Computed values

rev-vdW-DF2 run on CH3C(CH)CH3* on the Si-terminated hexagonal MoSi2(10-11) surface finished: shortest bond from adsorbate C to surface Si = 1.89 Å, shortest bond from adsorbate C to surface Mo = 2.46 Å, longest C-C bond length within the adsorbate = 1.51 Å
vdW-DF2 run on thiophene adsorbed on bare NiSi(010), in the setting Pnma, whose b is the shortest axis, undissociated, 0.89 molecules/nm² (remark: the thin slab distorts; the surface is metastable, as it has a lower form) finished: shortest bond from adsorbate C to surface Si = 1.96 Å
rev-vdW-DF2 run on ring fragment cyclo[C(CH2CH3)(SiH3)CHCHCHCH] adsorbed on the Si-terminated NiSi2(111) facet finished: shortest bond from adsorbate C to surface Si = 1.97 Å, longest C-C bond length within the adsorbate = 1.58 Å, C-Si bond length within the adsorbate = 1.93 Å, longest Si-H bond length within the adsorbate = 1.50 Å
rev-vdW-DF2 run on Pt(MeCp)(CH3)3 adsorbed on Si-terminated PtSi(011) (axes b < a < c) finished: shortest bond from adsorbate C to surface Si = 2.10 Å, longest Pt-C bond length within the adsorbate = 2.51 Å, longest C-C bond length within the adsorbate = 1.49 Å
rev-vdW-DF2 run on HCO on Co/Si-terminated CoSi(100) in the presence of preadsorbed silicon (13.7 × 10¹⁴ atoms/cm²), periodic surface cell of 1.17 square nanometres (remark: the surface itself rearranges) finished: shortest bond from adsorbate C to surface Si = 1.97 Å, shortest bond from adsorbate O to surface Si = 1.70 Å, C-H bond length within the adsorbate = 1.10 Å, C-O bond length within the adsorbate = 1.42 Å
rev-vdW-DF2 run on CH2C adsorbed on the (131) surface of C54-phase TiSi2 with mixed Si/Ti termination (lattice parameters a < b < c) finished: shortest bond from adsorbate C to surface Si = 1.90 Å, shortest bond from adsorbate C to surface Ti = 2.24 Å, C-C bond length within the adsorbate = 1.39 Å, longest C-H bond length within the adsorbate = 1.10 Å
rev-vdW-DF2 run on adsorbed CH3CH2CH2CH2 on Co/Si-terminated CoSi2(110) finished: shortest bond from adsorbate C to surface Si = 1.94 Å, longest C-C bond length within the adsorbate = 1.53 Å
rev-vdW-DF2 run on CH3CC on the Si-terminated (10-12) surface of TaSi2 finished: shortest bond from adsorbate C to surface Si = 1.87 Å, shortest bond from adsorbate C to surface Ta = 2.33 Å, longest C-C bond length within the adsorbate = 1.51 Å, C-H bond length within the adsorbate = 1.10 Å
rev-vdW-DF2 run on CH3CH on Si-terminated RhSi(011) (MnP prototype, axes b < a < c) finished: shortest bond from adsorbate C to surface Si = 1.84 Å, shortest bond from adsorbate C to surface Rh = 2.23 Å, longest C-H bond length within the adsorbate = 1.11 Å, C-C bond length within the adsorbate = 1.50 Å
rev-vdW-DF2 run on C2H5 on the Si-terminated (10-12) surface of NbSi2 finished: shortest bond from adsorbate C to surface Si = 1.93 Å, shortest bond from adsorbate C to surface Nb = 2.70 Å, shortest bond from adsorbate H to surface Nb = 2.15 Å, longest C-H bond length within the adsorbate = 1.14 Å, C-C bond length within the adsorbate = 1.54 Å
rev-vdW-DF2 run on CHNH adsorbed on Sc/Si-terminated ScSi(010) (axes c < a < b) finished: shortest bond from adsorbate C to surface Si = 1.85 Å, shortest bond from adsorbate C to surface Sc = 2.59 Å, shortest bond from adsorbate N to surface Sc = 2.22 Å, C-H bond length within the adsorbate = 1.11 Å, C-N bond length within the adsorbate = 1.44 Å, N-H bond length within the adsorbate = 1.02 Å
rev-vdW-DF2 run on surface-bound CH on (210)-oriented TiSi (silicon termination, axial lengths b < c < a) finished: shortest bond from adsorbate C to surface Si = 1.88 Å, shortest bond from adsorbate C to surface Ti = 2.02 Å, C-H bond length within the adsorbate = 1.10 Å